Calculated properties

| compound | symmetry | method | me* [m0] |
|---|---|---|---|
| Rb2Pt3S4 | Fmmm, No. 69 | r2SCAN meta-GGA | 0.84 |